First-principles data

With PET-OMat-S (machine-learned potential), we obtain for ordered W0.5Mo0.5C (No. 164) an energy of formation of 0.0 eV/atom.
With PBE+D3, we obtain for Ba3Zn3As2TeO14 (P321) an energy of formation of -1.8 eV/atom.
Calculations on Ag3Cl2F (No. 139) with PET-MAD-S 1.6 (machine-learned potential) yield an energy of formation of -0.8 eV/atom.
Calculations on ordered CdSnAs1.5P0.5 (No. 5) with PBE yield an energy of formation of -0.1 eV/atom.
Calculations on Cd4Zn3HgSe8 (Cm) with PET-MAD-S 1.6 (machine-learned potential) yield an energy of formation of -0.7 eV/atom.
Calculations on WMoS4 (C2/m) with PBE+D3(BJ) yield an energy of formation of -1.0 eV/atom.
With SevenNet-l3i5 (machine-learned potential), we obtain for CdMnSSe (No. 160) (remark: not the ground state) an energy of formation of -0.5 eV/atom.
Calculations on ZrSn2GeO8 (No. 82) with revPBE yield an energy of formation of -1.9 eV/atom.
With PBE, we obtain for BAl3Sb2As2 (No. 38) (remark: doubtful: it includes the strain energy of another functional's geometry) an energy of formation of 0.0 eV/atom.
With PBE, we obtain for TiSnSSe3 (No. 6) (remark: doubtful: it includes the strain energy of another functional's geometry) an energy of formation of -0.7 eV/atom.
Calculations on ordered AlS0.5Se0.5 (No. 187) with PBE+D3(BJ) yield an energy of formation of -0.8 eV/atom.
When GeSb2Te4 (phase not stated) is measured, the formation enthalpy is -92 kJ/mol. Calculations on GeSb2Te4 (No. 160) with LDA (remark: doubtful: it includes the strain energy of another functional's geometry) yield an energy of formation of -0.1 eV/atom.
Calculations on Cs3La2LuS6 (No. 12) with PBEsol yield an energy of formation of -1.9 eV/atom.
Calculations on a two-dimensional crystal of BiSbSeTe2 (No. 160) (1 ML) with PET-OMat-S+D3(BJ) (machine-learned potential) yield an energy of formation of -0.2 eV/atom.
Calculations on ordered Ga0.8Al0.2P (No. 44) with MS2 (remark: doubtful: it includes the strain energy of another functional's geometry) yield an energy of formation of -0.5 eV/atom.
With PET-MAD-S 1.6+D3(BJ) (machine-learned potential), we obtain for ordered Sc0.625Al0.25In0.125N (No. 35) an energy of formation of -1.7 eV/atom.
With PBEsol, we obtain for ordered GaP0.5Sb0.5 (No. 156) an energy of formation of -0.2 eV/atom.
With r2SCAN, we obtain for ordered SnS0.5Se1.5 (No. 11) (remark: doubtful: it includes the strain energy of another functional's geometry) an energy of formation of -0.4 eV/atom.
With MACE-MPA-0 (machine-learned potential), we obtain for Pb6SSe5 (No. 12) an energy of formation of -0.6 eV/atom.
Calculations on Cs4Ba5Na3 (No. 38) with MACE-MPA-0 (machine-learned potential) yield an energy of formation of 0.1 eV/atom.
With r²SCAN+rVV10, we obtain for a two-dimensional crystal of InSe (No. 160) (1 ML) (remark: doubtful: it includes the strain energy of another functional's geometry) an energy of formation of -0.6 eV/atom.
With PET-MAD-S 1.6 (machine-learned potential), we obtain for Mg2ZnAs2P4 (P-42m) an energy of formation of -0.1 eV/atom.
Calculations on Pd4Se7S (R3) with PBE yield an energy of formation of -0.2 eV/atom.
With PBE, we obtain for ordered In0.75Al0.25Sb0.75P0.25 (No. 25) an energy of formation of -0.1 eV/atom.